Computed values

* Mn5Sb(PO4)6 (space group P1): r²SCAN+U mean atomic volume 12.5 Å3/atom
* monoclinic NaH2Cl3 (space group P2_1/m): r²SCAN+rVV10 mean atomic volume 20.1 Å3/atom
* hexagonal BaSrAsH (space group P6_3mc): r²SCAN+rVV10 mean atomic volume 29.9 Å3/atom
* tetragonal LaIr2In7 (space group I4/mmm): DFT-r2SCAN mean atomic volume 23.5 Å3/atom